Computed values

[Boltzmann equation in r2SCAN+U, with Bi's mass set to 55] Bi3Ni2MnO15P3 in P-1, temperature: 300, mass of: Bi, mass: 55.0: average frequency-normalised phonon broadening at 300 K from Boltzmann transport in r2SCAN+U with a modified mass for one element = 2.20 %, τ_4ph⁻¹/τ_tot⁻¹ of heat-carrying modes (300 K, BTE, r²SCAN+U, modified mass for one element) = 7.0 %, mean free path above which phonons carry half of the heat at 300 K (Boltzmann transport equation, r²SCAN+U, altered mass for one element) = 28.1 nm